r2SCAN gives interstitial boron in Al₃Nb (I4/mmm) (most stable site, B next to 4 Al and 2 Nb) a nearest B–Al separation of 2.03 Å, a nearest B–Nb separation of 2.09 Å and a distance from B to the nearest ideal Nb lattice site of 1.92 Å.